First-principles data

Compound & System & Method & Remark & Result \\
\hline
a-SiO$_2$ surface, OH coverage 4.1 nm⁻² & etch step (*O)Si(OH)3 + H2O(g) → *OH + Si(OH)4(g) (H2O breaking the last Si-O back bond, with a neighbouring group of the surface as the proton's relay; once the site has reacted with 1 H2O), initial Si site coordination: 4 O at 1.61/1.62/1.63/1.64 Å, A$_{cell}$ = 1.45 nm² & r2SCAN+rVV10 & one patch of a glass that a learned potential made; one site of one small amorphous model; the surface is metastable, as it has a lower form & Bader charge of the reacting Si atom at the transition state 3.31 e \\
β-Si3N4(0001) with 6.0 NH2 and 6.0 NH per nm² & reaction N-SiH(NMe2)2* + NH3 → N-SiH(NH2)(NMe2)* + HNMe2 (co-reactant's ligand exchange; following N-H* + SiH(NMe2)3 → N-SiH(NMe2)2* + HNMe2; the grafted Si is bonded to one NH of the surface), 1.50 nm² cell & r2SCAN+rVV10 & - & Bader charge of the reacting Si atom at the transition state 3.12 e; Bader charge of the reacting H atom at the transition state 0.50 e \\